DFT results

Task: estimate the r²SCAN result for Ba2FeSnO6 (P4/mmm, #123).
Answer: energy of formation -2.31 eV per atom